Computed values

When BaPtTeO6 (P312) is calculated with DFT-r2SCAN, the highest phonon frequency ω_max is 679 1/cm, the highest Γ-point LO phonon wavenumber is 676 1/cm, the average phonon frequency is 370 1/cm, the ΘD from the first moment of the phonon DOS is 710 K, the largest gap in the phonon spectrum is 133 1/cm and the zero-point energy is 68.8 meV atom⁻¹.
We ran DFT-r2SCAN on Al4CO4 (aluminum tetraoxycarbide) (Cmc21) and found that its highest phonon frequency ω_max is 954 1/cm, its highest Γ-point LO phonon wavenumber is 954 1/cm, its average phonon frequency is 500 1/cm, its ΘD from the first moment of the phonon DOS is 959 K, its largest gap in the phonon spectrum is 0 1/cm and its zero-point energy is 92.9 meV atom⁻¹.